Calculated properties

Task: estimate the r2SCAN on HSE06 geometries result for Y on Al's site next to interstitial N in wurtzite AlN (P63mc) (charge 0, spin 1/2, about Cs symmetry, nucleus: Al with 4 N at 1.85 to 1.90 Å, 4.41 Å from the atom with the most spin, mean of 2 alike) (remark: the isotropic part lacks core polarization).
Answer: ²⁷Al Fermi contact coupling A_iso 3.78 MHz and ²⁷Al dipolar hyperfine coupling b (A_∥ = a_iso + 2b) 0.61 MHz